Calculated properties

## CsNaAgBr3 [P21/m]
r2SCAN+rVV10 results
hull distance: 35 meV per atom
E_coh per atom: 2.99 eV per atom
calculated density: 4.26 g/cm³

## MnO5P [C2/c]
r2SCAN+U results
largest sphere-integrated spin magnetisation: 2.56 Bohr magnetons

## LaPd2Si [Cmcm]
DFT (r2SCAN) results
La-site Vzz: -4.31 ×10²¹ V/m²
EFG asymmetry parameter η at the La site: 0.47
La quadrupolar coupling constant CQ (absolute value): 21.5 MHz
highest pure quadrupole resonance frequency of lanthanum: 4.49 MHz
Si-site Vzz: -0.33 ×10²¹ V/m²
EFG asymmetry parameter η at the Si site: 0.94

## potassium hexabromotellurate (K2TeBr6) [P4/mnc]
r2SCAN+rVV10 results
conduction-band effective mass: 0.64 mₑ